Calculated properties

Q: What does r2SCAN+rVV10 give for the reaction O-H* + Hf(MeCp)2Me(OMe) → O-Hf(MeCp)2(OMe)* + CH4 (Hf(MeCp)2Me(OMe) = methoxo(methyl)bis(methylcyclopentadienyl)hafnium) on β-Si3N4(0001) surface terminated with 6.0 OH nm⁻² and 6.0 NH nm⁻² (in-plane cell area 1.50 nm²) (remark: the slab has a lower form)?
A: The Bader charge of the reacting H atom at the transition state is 0.45 e, the Bader charge of the reacting Hf atom at the transition state is 2.30 e and the Bader charge of the reacting C atom at the transition state is -0.50 e.

Task: estimate the r2SCAN+rVV10 result for the reaction CH3* → CH2* + H* (decomposition of an adsorbed fragment; the group's H moves to a surface C atom that is bonded to its site) at two bonded surface atoms (Si-CH3 and bare C) on 4H-SiC(11-20) with all other sites capped by H (in-plane supercell area 1.07 nm²).
Answer: Bader charge of the reacting H atom at the transition state 0.14 e

Q: What does r2SCAN+rVV10 give for the reaction O-H* + MoOF4 → O-MoF4(OH)* on methylated amorphous SiO2 (a model of SiOCH), with 2.8 Si-CH3 and 1.4 OH per nm² (1.45 nm² cell) (remark: an unconfirmed saddle; one patch of a glass that a learned potential made; the slab may have a lower form)?
A: The Bader charge of the reacting H atom at the transition state is 0.65 e and the Bader charge of the reacting Mo atom at the transition state is 3.07 e.

Task: estimate the r2SCAN+rVV10 result for the reaction O-H* + MoF6 → O-MoF5* + HF (first ligand exchange) on hydroxylated HfO2 (monoclinic) (-111), 2.3 terminal + 2.3 bridging OH/nm^2 (in-plane supercell area 1.31 nm²) (remark: other bonds change too).
Answer: Bader charge of the reacting H atom at the transition state 0.68 e, Bader charge of the reacting Mo atom at the transition state 3.06 e and Bader charge of the reacting F atom at the transition state -0.76 e

Q: What does r2SCAN+rVV10 give for the reaction O-H* + HfCp(OMe)3 → O-Hf(C5H5)(OMe)2* + MeOH (HfCp(OMe)3 = (cyclopentadienyl)trimethoxohafnium) on amorphous TiO2 surface bearing 4.1 OH groups per nm² (in-plane cell area 1.46 nm²) (remark: one patch of a glass that a learned potential made)?
A: The Bader charge of the reacting H atom at the transition state is 0.63 e and the Bader charge of the reacting Hf atom at the transition state is 2.58 e.

Task: estimate the r2SCAN+rVV10 result for the reaction CHO2* + H2O → HCOOH + OH* at a full inhibitor layer of HCOOH (bound by HCOOH → CHO2* + ½ H2; 7.6 per nm²) on pristine Ru(0001) (in-plane cell area 1.57 nm²).
Answer: Bader charge of the reacting H atom at the transition state 0.68 e

Q: What does r2SCAN+rVV10 give for the reaction [C2H2N3]H* + MoCl5 → [C2H2N3]MoCl4* + HCl at a full inhibitor layer of 1,2,4-triazole (bound by triazole + OH* → C2H2N3* + H2O; 2.7 per nm²) on amorphous Al2O3 surface bearing 7.2 OH groups per nm² (in-plane cell area 1.11 nm²) (remark: one patch of a glass that a learned potential made; the slab has a lower form)?
A: The Bader charge of the reacting H atom at the transition state is 0.47 e, the Bader charge of the reacting N atom at the transition state is -0.87 e, the Bader charge of the reacting Mo atom at the transition state is 2.11 e and the Bader charge of the reacting Cl atom at the transition state is -0.46 e.

Task: estimate the r2SCAN+rVV10 result for the reaction N-H* + MoO2Cl2 → N-MoO2Cl* + HCl on NH-terminated TiN(111) (a full NH monolayer on the sites of the next N layer) (in-plane cell area 0.93 nm²).
Answer: Bader charge of the reacting H atom at the transition state 0.37 e, Bader charge of the reacting Mo atom at the transition state 2.46 e and Bader charge of the reacting Cl atom at the transition state -0.51 e